Simulation summary

We ran r2SCAN meta-GGA on Pt6Si3Ge in C2/m and found that its average DOS within approximately ±0.4 eV of the Fermi level is 0.326 states/eV per atom.
We ran DFT-LDA on a substitutional In impurity at the Mo site in tantalum molybdenum sulfide (TaMoS4) in P-6m2 (1 in 4) and found that its average DOS within approximately ±0.4 eV of the Fermi level is 0.597 states/eV per atom.
We ran DFT-LDA on Ga3NPAs in P3m1 and found that its average DOS within approximately ±0.4 eV of the Fermi level is 0.078 states/eV per atom.
We ran r2SCAN meta-GGA on a neutral Nb-on-Ti antisite defect in TiNbCN in R3m (28-atom cell) and found that its average DOS within approximately ±0.4 eV of the Fermi level is 0.329 states/eV per atom.
When strontium copper antimonide (SrCuSb) in P63/mmc is calculated with DFT (PBEsol) (remark: doubtful: the average over energy may be far from the value at the Fermi level itself, and can even change the other way), the average DOS within approximately ±0.4 eV of the Fermi level is 0.246 states/eV per atom.
When a neutral H interstitial in InGaPSb in R3m (28-atom cell) is calculated with r²SCAN+SOC, the average DOS within approximately ±0.4 eV of the Fermi level is 0.165 states/eV per atom.
We ran r²SCAN+rVV10 on a neutral Se vacancy (site 1 of 4) in niobium tungsten selenide (NbW3Se8) in Pmm2 (24-atom cell) and found that its average DOS within approximately ±0.4 eV of the Fermi level is 0.335 states/eV per atom.
We ran LAK on TiWAl6 intermetallic in C2/m and found that its average DOS within approximately ±0.4 eV of the Fermi level is 0.223 states/eV per atom.
When Ta3Co8Al intermetallic in C2/m is calculated with DFT (PBE), the average DOS within approximately ±0.4 eV of the Fermi level is 0.700 states/eV per atom.
We ran r2SCAN meta-GGA on a substitutional Al impurity at the Ge site in Ti2CGe MAX phase (12.5% Al) and found that its average DOS within approximately ±0.4 eV of the Fermi level is 0.384 states/eV per atom.
We ran rSCAN on a substitutional Li atom in Ag in Fm-3m (12.5% Li) and found that its average DOS within approximately ±0.4 eV of the Fermi level is 0.282 states/eV per atom.
When a substitutional Sb impurity at the Mo site (site 2 of 2) in tungsten molybdenum nitride (W2MoN3) in P3m1 (1 in 8) is calculated with DFT (PBEsol), the average DOS within approximately ±0.4 eV of the Fermi level is 0.608 states/eV per atom.
We ran DFT (PBE) on titanium tantalum niobium carbide (TiTaNbC3) in P2/m and found that its average DOS within approximately ±0.4 eV of the Fermi level is 0.326 states/eV per atom.
When Ta3Nb intermetallic in Fm-3m is calculated with DFT (PBE), the average DOS within approximately ±0.4 eV of the Fermi level is 1.337 states/eV per atom, the highest Gamma-point phonon wavenumber of the calculated cell is 184.3 cm^-1 and the enthalpy of mixing ΔH_mix with respect to pure Im-3m niobium and Im-3m tantalum is -0.070 meV/atom.
We ran DFT (PBE) on a substitutional Zn impurity at the Al site (site 3 of 5) in WMoAl10 intermetallic in P312 (1 in 30) and found that its average DOS within approximately ±0.4 eV of the Fermi level is 0.196 states/eV per atom.
We ran optB88-vdW on MnP-type PtGe and found that its average DOS within approximately ±0.4 eV of the Fermi level is 0.292 states/eV per atom.
We ran rev-vdW-DF2 on a substitutional Sb impurity at the Se site in TaWS3Se in P3m1 (1 in 4) (remark: doubtful) and found that its average DOS within approximately ±0.4 eV of the Fermi level is 0.499 states/eV per atom.
We ran r2SCAN meta-GGA on a neutral Ni vacancy in β′-TiNi2Al (32-atom cell) and found that its average DOS within approximately ±0.4 eV of the Fermi level is 0.746 states/eV per atom.
We ran PBE+D3(BJ) on a substitutional C impurity at the N site in InGaNAs in R3m (1 in 7) and found that its average DOS within approximately ±0.4 eV of the Fermi level is 0.125 states/eV per atom.
When a substitutional C impurity at the N site (next to 3 Mo and 3 Nb) in niobium molybdenum nitride (NbMoN2) in P-6m2 (25% C) is calculated with r2SCAN meta-GGA, the average DOS within approximately ±0.4 eV of the Fermi level is 0.256 states/eV per atom.
When a neutral Ge-on-C antisite defect (site 1 of 3) in Si6C5Ge in Pmm2 (48-atom cell) is calculated with r2SCAN meta-GGA, the average DOS within approximately ±0.4 eV of the Fermi level is 0.069 states/eV per atom.
We ran r2SCAN meta-GGA on a substitutional Sc atom (14-fold site) in Ti in Cmmm (under +3% of biaxial strain in the (10-10) plane, 1 in 36) and found that its average DOS within approximately ±0.4 eV of the Fermi level is 1.023 states/eV per atom.
We ran DFT (PBEsol) on a neutral Ag-on-Al antisite defect (next to 2 Ag and 10 Al) in AgAl6 intermetallic in C2/m (28-atom cell) and found that its average DOS within approximately ±0.4 eV of the Fermi level is 0.411 states/eV per atom.
We ran optB88-vdW on zirconium niobium molybdenum nitride (Zr3NbMo2N6) in Cm and found that its average DOS within approximately ±0.4 eV of the Fermi level is 0.291 states/eV per atom.
When a substitutional Se impurity at the N site (site 1 of 6) in hafnium titanium niobium nitride (Hf2TiNb3N6) in P3m1 (1 in 24) is calculated with DFT (PBE), the average DOS within approximately ±0.4 eV of the Fermi level is 0.339 states/eV per atom.
We ran DFT (PBE) on zirconium tantalum niobium nitride (Zr2TaNbN4) in P-6m2 and found that its average DOS within approximately ±0.4 eV of the Fermi level is 0.381 states/eV per atom.
When Se substituting for S (next to 3 Re) in SnReS4 in P-6m2 (1 in 16) is calculated with DFT-LDA, the average DOS within approximately ±0.4 eV of the Fermi level is 0.353 states/eV per atom.
We ran r2SCAN meta-GGA on tantalum molybdenum carbide (TaMoC2) in P-6m2 and found that its average DOS within approximately ±0.4 eV of the Fermi level is 0.479 states/eV per atom.
When hafnium titanium nitride (Hf3TiN4) in Pm-3m is calculated with DFT-LDA, the average DOS within approximately ±0.4 eV of the Fermi level is 0.349 states/eV per atom.
When neutral N in an interstitial position in Au5CuSn6 intermetallic in R-3 (24-atom cell) is calculated with r2SCAN meta-GGA, the average DOS within approximately ±0.4 eV of the Fermi level is 0.346 states/eV per atom.
When CoPdNi intermetallic in P3m1 is calculated with DFT (PBE), the average DOS within approximately ±0.4 eV of the Fermi level is 1.174 states/eV per atom, the DOS spin polarization near E_F is -65.98 % and the largest local spin magnetic moment μ_spin is 1.862 μB.
We ran DFT (PBEsol) on Sr5Sb3O12 in P-1 and found that its average DOS within approximately ±0.4 eV of the Fermi level is 0.100 states/eV per atom.